Calculated properties

According to optB86b-vdW, PSe₂ [P-3m1] has a magnetic moment of 0.00 μB per atom.

At the r2SCAN meta-GGA level, LaHfSi4C2N5 [Cmc21] shows a ρ_calc of 5.79 g cm⁻³, a decomposition energy (negative if stable) of 22 meV/atom and an E_coh of 6.46 eV atom⁻¹.

At the r2SCAN meta-GGA level, ScTc₂ intermetallic [I4/mmm] shows a λ_ep⟨(ħω)²⟩ with the r²SCAN functional of 131 meV², a r2SCAN logarithmically averaged phonon energy ħω_log of 22.4 meV and a thermodynamic critical magnetic field at 0 K of 0 mT.

According to DFT (PBEsol), Au₄Ge₃ (gold germanide) [I-43d] has a ρ_calc of 13.16 g cm⁻³, a decomposition energy (negative if stable) of 69 meV/atom and a total DOS at the Fermi energy of 0.36 per eV per atom.

At the r2SCAN+rVV10 level, the (20-21) surface of Cs3NaCuSiAs3 [P-6] shows an E_surf of 0.46 J m⁻².

According to r2SCAN+U, Mn2InO5 [Pbam] has a maximum on-site magnetic moment of 3.28 Bohr magnetons, a μ_0M_s of 0.00 T and an energy by which FM order is favored over the best competing order of -15 meV per magnetic atom.

According to DFT-LDA, Cu₆GeAs [Fm-3m] has a ρ_calc of 9.15 g cm⁻³, a decomposition energy (negative if stable) of 31 meV/atom and a total DOS at the Fermi energy of 0.31 per eV per atom.

At the r2SCAN+U level, Cu₃Ga₂AlO₆ (copper gallium aluminum oxide) [P6₃/mcm] shows a magnetic moment of 0.00 μB per atom.

According to r2SCAN meta-GGA, LaHfTaO6 [Pna21] has a ρ_calc of 8.19 g cm⁻³, a decomposition energy (negative if stable) of -2 meV/atom and an E_coh of 7.54 eV atom⁻¹.

At the r2SCAN meta-GGA level, SrLaZnTl [P-1] shows a volume of 31.8 A^3/atom.

At the r2SCAN meta-GGA level, the (40-1) surface plane of Mg₂AlF₇ (magnesium aluminum fluoride) [C2/m] shows an E_surf of 0.38 J m⁻².

According to Boltzmann equation in r2SCAN, KI [P63/mmc] (temperature: 300) has a mean phonon Γ/ω (r2SCAN, 300 K) of 6.1 %.

At the r2SCAN+rVV10 level, Mo8BS16Cl3 [R32] shows a theoretical bandgap energy of 1.28 eV.

According to r2SCAN meta-GGA, Fe₃Ni intermetallic [Cmmm] has a maximum on-site magnetic moment of 2.86 Bohr magnetons, a μ_0M_s of 2.24 T, a magnitude of the spin polarization at the Fermi level of 63 % and an energy by which FM order is favored over the best competing order of 42 meV per magnetic atom.

At the HSE06 hybrid DFT level, ordered W₀.₅Mo₀.₅O₂ [P2₁] shows a volume of 10.9 A^3/atom.

According to r2SCAN+D4, As₂Te₂Se [P2₁/c] has a modulus of rigidity of 13 GPa and a Young's modulus E of 30 GPa.

According to r2SCAN+rVV10, K2Pd3PtSe6 [P-3m1] has a volume of 25.0 A^3/atom.

At the HSE06 with spin-orbit coupling where it matters, over all directions level, Ba₃Si₄P₆ [P2₁/m] shows an electron effective mass m* of 0.41 m_e.

At the Boltzmann equation in r2SCAN level, La₃InPo₆ [Cmc2₁] (temperature: 300) shows a directionally averaged lattice thermal conductivity κ_L at 300 K from the r2SCAN phonon BTE of 0.98 W m⁻¹ K⁻¹, a lowest directional κ_L at 300 K (r2SCAN, phonon BTE) of 0.90 W m⁻¹ K⁻¹, a ratio of largest to smallest principal lattice thermal conductivity at 300 K from the phonon Boltzmann equation at the r²SCAN level of 1.19, an average phonon linewidth-to-frequency ratio at 300 K from the Boltzmann transport equation with r2SCAN of 1.91 % and a fraction of the phonon thermal conductivity carried by interband tunneling at 300 K (r2SCAN BTE) of 8.89 %.

At the DFT (PBEsol) level, Ti₃B₂C₂ [R-3m] shows an E_f of -1.00 eV atom⁻¹.

According to r2SCAN meta-GGA, the (210) surface plane of NaAuSn₂Cl₆ (sodium gold tin chloride) [Pa-3] has an E_surf of 0.15 J m⁻².

At the r2SCAN meta-GGA level, TiPd₅Hg₂ intermetallic [Immm] shows a modulus of rigidity of 58 GPa and a Young's modulus E of 154 GPa.

At the r2SCAN meta-GGA level, In11S16 [R-3m] shows a ρ_calc of 4.57 g cm⁻³, a decomposition energy (negative if stable) of -3 meV/atom and a total DOS at the Fermi energy of 0.04 per eV per atom.

At the r2SCAN, from the optical spectrum level, tetragonal ReO₂ shows an intraband plasma frequency of 5.34 eV.